First-principles data

With HSE06, we obtain for B_Al in wurtzite AlN [P63mc, hexagonal] a distance from the B atom to its nearest neighbour, N (charge +1) of 1.53 Å and a displacement of the B atom from the lattice site (charge +1) of 0.48 Å.
Calculations on adsorbed H2 on Ru(0001) with preadsorbed NH at 9.8 per nm² (cell cross-section 1.02 nm^2) with rev-vdW-DF2 yield a net Bader charge on the adsorbate of -0.01 e, a work function change on adsorption of 0.04 eV and a highest harmonic wavenumber of the adsorbate of 4196 cm-1.
With LAK ΔSCF on r2SCAN geometries, we obtain for a Ti atom (bonded to 4 O at 1.75 to 2.37 Å and 3 N at 2.13 to 2.39 Å; bonded to the added N; 0.9 Å outside the electrode's outer plane) at interstitial N (in the electrode's outer plane) in a stack of monoclinic HfO2(010) between TiN(001) electrodes with 7.5 more O per nm² (remark: atoms' shifts narrowly missed their lab check; one small model of the interface; includes a wider rearrangement of the stack) a core-level Ti 2p3/2 binding energy (from the Fermi level, calibrated to one measured line) of 456.55 eV and a core-level Ti 2p binding-energy shift (relative to the mean line inside the electrode without the defect) of 1.52 eV.
Calculations on Ba on Hf's site next to S on O's site in monoclinic HfO2 [P21/c] (charge -1, spin 1/2, on the O site with 3 Hf at a mean 2.08 Å, about C1 symmetry, nucleus: O with 3 Hf at 2.10 to 2.15 Å, 2.54 Å from the atom with the most spin) with PBEsol on HSE06 geometries (remark: this charge is never the stable one) yield an isotropic ¹⁷O hyperfine coupling a of -11.3 MHz, an axial ¹⁷O hyperfine coupling b (A∥ = a + 2b) of -8.92 MHz, a quadrupole coupling eQVzz/h of ¹⁷O of 1.37 MHz and a net spin on the atom (in its Voronoi cell) of 0.058 electrons.